gaseous Nb(NEt2)2, name: bis(diethylamido)niobium / binary-encounter-Bethe (BEB) theory on Hartree-Fock orbitals with an ωB97M-V threshold (remark: not checked against measurements; Hartree-Fock's electronic state may differ from DFT's) / 8 eV total electron ionisation (EI) cross-section 0.595 Å² / 10 eV total electron ionisation (EI) cross-section 1.62 Å² / 12 eV total electron ionisation (EI) cross-section 2.93 Å² / 15 eV total electron ionisation (EI) cross-section 5.73 Å² / 20 eV total electron ionisation (EI) cross-section 12.3 Å² / 30 eV total electron ionisation (EI) cross-section 21.9 Å²
substitutional nitrogen impurity (N_O) in an amorphous oxide of In and Ga in the atomic ratio 3:1, In–O bond distances of 2.14, 2.19 and 2.28 Å at this oxygen site before the defect is introduced / r2SCAN (remark: a learned potential made the glass; not checked against measurements, and a related check on crystals missed; one site in one model) / (-/+) transition level above the valence band 1.16 eV
Ru(cyclo[CCHCHCHCHCH]) adsorbed on Ru/Si-terminated CsCl-type RuSi(110) / rev-vdW-DF2 (remark: this method missed its lab check) / energy of formation from Ru(s), CH4(g) and H2(g) 7.39 eV
process HCl + Ga(OH)2(AsH2)(H2O) → AsH3 + GaCl(OH)2(H2O) in the aqueous phase, in pure water, 1 M undissociated molecules, continuum solvation only / r2SCAN-D4/SMD//B3LYP-D4 (remark: checked against only a few measurements) / Gibbs free energy of reaction at 25 °C -67.8 kJ/mol
fcc Rh(111) with 14.0 nm⁻² of O, randomly deposited and then annealed, configurational average (2 samples), supercell area A = 100 Å² / r2SCAN (remark: some of the deposited atoms didn't stay) / average Rh-O bonding distance, added atoms to substrate atoms 1.99 angstrom
InGaZnO4 in a low-density amorphous state at 4.75 g/cm³, Ga atom (bonded to 4 O; 1.93 Å from the defect) at an O vacancy holding one H (charge +1; as H on metal; the missing O was bonded to 2 In and 1 Ga; nearest metals Ga at 1.9 Å, In at 2.4 Å, In at 2.9 Å, Zn at 3.3 Å and Zn at 4.0 Å) / HSE06 on r2SCAN geometries (remark: such values missed their lab check; a learned potential made the glass) / ⁷¹Ga quadrupole coupling C_Q (eQV_zz/h) 21.2 MHz
the gas-phase reaction Mo(NMe2)4 + SiH4 → MoH(NMe2)3 + SiH3(NMe2) / PBE0-D3(BJ) (remark: not checked against measurements; a ground state's spin is unsure) / enthalpy of reaction at 298 K 36.0 kJ/mol / reaction entropy at a temperature of 298 K and a pressure of 1 bar 78 J/(mol K)
InMe3 adsorbed on Si(111), with one CH3 on each top Si atom, adsorbed without dissociation, 0.87/nm² / r2SCAN+rVV10 / adsorbate net charge from Bader analysis -0.02 e / adsorption-induced change in vacuum level, ΔE_vac 0.19 eV
H interstitial in 5:1:3 (In:Ga:Zn) amorphous In-Ga-Zn oxide, Δμ = 0 relative to ½H2, EF = CBM, sample 1 with 168 atoms / HSE06 (remark: a learned potential made the glass; the activation energy is too high, to judge by measurements) / E_form,min + E_mig (long-range), charge +1 -0.01 eV
Ni2In3 (space group P-3m1), r2SCAN structure / r2SCAN + Boltzmann transport with a constant mean free path (remark: this method missed its lab check) / 295 K Hall concentration (unsigned, from the mean Hall coefficient) 2.81 ×10²² cm⁻³ / carrier Hall mobility normalised to a mean free path of 1 nm at 295 K 1.52 cm²/(V s)
cubic LiIn (space group Fd-3m), r²SCAN geometry / r2SCAN + spin-orbit coupling (remark: the lattice has imaginary phonons at 295 K in one or more functionals) / Fermi velocity averaged over the Fermi surface 7.26 ×10⁵ m/s
a-Si3N4 with 4.3 NH2/nm² and 4.3 NH/nm², reaction [C2F3O2]* + HfCl4 → Cl* + [C2F3O2]HfCl3 at a full inhibitor layer of CF3COOH (bound by CF3COOH + NH2* → C2O2F3* + NH3; 3.4 per nm²), less one molecule per cell,, in-plane cell area 1.16 nm² / rev-vdW-DF2//r2SCAN+rVV10 (remark: not checked against measurements; its edge-sharing tetrahedra may be unusually reactive; one patch of a glass that a learned potential made; the slab has a lower form) / saddle-point energy relative to the isolated reactants 1.08 eV / activation energy Ea referenced to the adsorbed state 1.86 eV / reaction energy to the adsorbed products, relative to the separated reactants 0.19 eV / reaction energy from the separated reactants to the separated products 0.34 eV
bare Mo(110), bis(diethylamino)silane adsorbed on a full inhibitor layer of (dimethylamino)trimethylsilane (bound by SiMe3(NMe2) → SiC5H14N* + ½ H2; 2.0 per nm²), 1.54 nm² cell / r2SCAN+rVV10 (remark: not checked against measurements) / E_ads of the molecule (negative = bound) -0.59 eV
abstraction reaction Nb(CH3)3Cl2 + H → Nb(CH3)3Cl + HCl in the gas phase / transition-state theory with Eckart tunneling on PBE0-D3(BJ)//ωB97X-D3(BJ) (remark: not checked against measurements) / log10 of the bimolecular rate constant in cm³/(molecule·s) at 100 °C (high-pressure limit) -11.8 / log10 of the bimolecular rate constant in cm³/(molecule·s) at 200 °C (high-pressure limit) -11.4 / log10 of the bimolecular rate constant in cm³/(molecule·s) at 300 °C (high-pressure limit) -11.2 / log10 of the bimolecular rate constant in cm³/(molecule·s) at 400 °C (high-pressure limit) -11.0
the gas-phase dissociative electron attachment e⁻ + WO2(OH)(OtBu) → WO2(OtBu)⁻ + OH / B2GP-PLYP-D3(BJ)//ωB97X-D3(BJ) (remark: not checked against measurements) / thermochemical reaction threshold ΔE(0 K) 3.21 eV
amidinate ligand transfer to the Ru(10-15) surface (RuO(Me-amd)* → RuO* + Me-amd*), Me-amd: N,N'-dimethylacetamidinate / harmonic transition-state theory on RPBE//rev-vdW-DF2 (remark: the barrier may be too low, as DFT didn't follow the whole path) / log10 of the rate constant of the forward reaction in s⁻¹ at 200 °C 5.3 / log10 of the rate constant of the forward reaction in s⁻¹ at 300 °C 6.7 / log10 of the rate constant of the forward reaction in s⁻¹ at 400 °C 7.7 / log10 of the reverse rate constant in s⁻¹ at 300 °C, per site at unit coverages -1.4